Computed values

B3LYP-D4/C-PCM with no outer waters run on aqueous [Ti(C4H3O5)(OH)(H2O)2], distorted octahedral, singlet, ligand bound by 1 alcohol O and 2 carboxyl O; ligand, in any protonation state: L-malate finished: harmonic wavenumber of the highest-frequency mode = 3820 cm-1
HSE06 run on anatase (titanium dioxide), complex formed by Mg substituting for Ti and N substituting for O, lowest-energy configuration for each charge state (remark: the pair may not be bound; not checked against measurements) finished: Ω_rel for q = -3 with EF at the valence-band maximum = 7.2 Å3, relaxation volume at charge -3, Fermi level at the bottom of the conduction band = 7.8 Å3, linear strain dependence of the formation energy under in-plane biaxial tension on (001), defect charge -3, Fermi level pinned at the valence band edge = -283 meV/%, strain sensitivity of the defect formation energy under [100] uniaxial tensile stress, signed minimum over orientations (q = -3, Fermi level at VBM) = -131 meV/%, maximum strain derivative of the defect formation energy over orientations, uniaxial tension along [100], charge state -3, Fermi level at the VBM = -93 meV/%
PBE0-D3(BJ) run on gas-phase reaction ZnH(NEtMe) → ZnH(NHMe) + C2H4 (remark: not checked against measurements) finished: 298 K reaction enthalpy = 96.2 kJ/mol, reaction entropy at a temperature of 298 K and a pressure of 1 bar = 165 J/(mol K)
scalar-relativistic LDA run on isolated neutral N–N atom pair, vs. Ecm, classical scattering on the repulsive part of V(r), lowest state found (remark: not checked against measurements) finished: diffusion cross section at 100 eV = 1.09 Å², diffusion cross section at 300 eV = 0.623 Å², diffusion cross section at 1000 eV = 0.233 Å², diffusion cross section at 3000 eV = 0.0773 Å²